Simulation summary

[r2SCAN] tetragonal CsAgMoO₄ [I4̄, #82] (remark: without LO-TO splitting): highest optical phonon frequency at Γ = 890 cm-1
[r2SCAN] 6H-barium germanate (remark: without LO-TO splitting): highest optical phonon frequency at Γ = 713 cm-1